interstitial O in amorphous In-Ga-Zn-O with an In:Ga:Zn atomic ratio of 2:1:2, charge 0, as a peroxide ion, with O bonded to Zn at 1.94 Å, Zn at 1.95 Å, and O bonded to Ga at 1.90 Å, Zn at 2.10 Å | r2SCAN meta-GGA (remark: a learned potential made the glass) | O–O bond distance 1.488 angstrom | wavenumber of the highest harmonic normal mode of the defect in a frozen host 864 1/cm | average net Bader charge on that O -0.70 e
molecule of O2 occupying an interstice in an amorphous oxide of In and Ga in the atomic ratio 3:1, charge -1, as a superoxide ion, with O bonded to In at 2.39 Å, In at 2.43 Å, and O bonded to In at 2.38 Å, In at 2.40 Å | r2SCAN meta-GGA (remark: a learned potential made the glass) | O–O bond distance 1.324 angstrom | wavenumber of the highest harmonic normal mode of the defect in a frozen host 1163 1/cm | average net Bader charge on that O -0.41 e
molecular O2 trapped interstitially in an amorphous In/Ga/Zn oxide, In:Ga:Zn = 2:1:1, charge -2, as a peroxide ion, with O bonded to In at 2.16 Å, In at 2.25 Å, and O bonded to Ga at 2.06 Å, In at 2.10 Å | r2SCAN meta-GGA (remark: a learned potential made the glass) | O–O bond distance 1.461 angstrom | wavenumber of the highest harmonic normal mode of the defect in a frozen host 904 1/cm | average net Bader charge on that O -0.69 e
interstitial O in amorphous In-Ga-Zn-O with an In:Ga:Zn atomic ratio of 1:2:1, charge 0, as a peroxide ion, with O bonded to Ga at 1.91 Å, Ga at 2.11 Å, and O bonded to Ga at 1.95 Å, Zn at 2.03 Å | r2SCAN meta-GGA (remark: a learned potential made the glass) | O–O bond distance 1.471 angstrom | wavenumber of the highest harmonic normal mode of the defect in a frozen host 889 1/cm | average net Bader charge on that O -0.72 e
hole-induced peroxide defect (self-trapped holes, net charge +2) in amorphous In-Ga-Zn oxide of atomic ratio In:Ga:Zn = 2:3:1, charge +2, as a peroxide ion, with O bonded to Ga at 1.91 Å, Zn at 2.13 Å, and O bonded to Zn at 1.98 Å, In at 2.18 Å | r2SCAN meta-GGA (remark: a learned potential made the glass; the holes would rather be in the valence band) | O–O bond distance 1.484 angstrom | wavenumber of the highest harmonic normal mode of the defect in a frozen host 863 1/cm | average net Bader charge on that O -0.71 e
hole-induced peroxide defect (self-trapped holes, net charge +2) in amorphous In-Ga-Zn oxide of atomic ratio In:Ga:Zn = 3:1:1, charge +2, as a peroxide ion, with O bonded to Zn at 1.95 Å, In at 2.22 Å, and O bonded to Ga at 1.90 Å, In at 2.40 Å | r2SCAN meta-GGA (remark: a learned potential made the glass; the holes would rather be in the valence band) | O–O bond distance 1.476 angstrom | wavenumber of the highest harmonic normal mode of the defect in a frozen host 904 1/cm | average net Bader charge on that O -0.70 e
O interstitial in amorphous InGaZnO4 (cooling rate 3 K/ps), charge 0, as a peroxide ion, with O bonded to Ga at 1.93 Å, Ga at 1.94 Å, and O bonded to In at 2.25 Å, Zn at 2.38 Å | r2SCAN meta-GGA (remark: a learned potential made the glass) | O–O bond distance 1.486 angstrom | wavenumber of the highest harmonic normal mode of the defect in a frozen host 865 1/cm | average net Bader charge on that O -0.72 e
hole-induced peroxide defect (self-trapped holes, net charge +2) in amorphous In-Ga-Zn oxide of atomic ratio In:Ga:Zn = 4:1:1, charge +2, as a peroxide ion, with O bonded to In at 2.16 Å, and O bonded to Ga at 1.96 Å, In at 2.20 Å, In at 2.52 Å | r2SCAN meta-GGA (remark: a learned potential made the glass) | O–O bond distance 1.489 angstrom | wavenumber of the highest harmonic normal mode of the defect in a frozen host 853 1/cm | average net Bader charge on that O -0.71 e
molecular O2 trapped interstitially in an amorphous In/Ga/Zn oxide, In:Ga:Zn = 3:2:1, charge -1, as a superoxide ion, with O bonded to In at 2.36 Å, In at 2.55 Å, and O bonded to Ga at 2.03 Å | r2SCAN meta-GGA (remark: a learned potential made the glass) | O–O bond distance 1.321 angstrom | wavenumber of the highest harmonic normal mode of the defect in a frozen host 1182 1/cm | average net Bader charge on that O -0.41 e
molecule of O2 occupying an interstice in an amorphous oxide of Ga and Zn in the atomic ratio 2:1, charge -1, as a superoxide ion, with O bonded to Zn at 2.22 Å, and O bonded to Ga at 2.01 Å, Zn at 2.24 Å | r2SCAN meta-GGA (remark: a learned potential made the glass) | O–O bond distance 1.318 angstrom | wavenumber of the highest harmonic normal mode of the defect in a frozen host 1187 1/cm | average net Bader charge on that O -0.39 e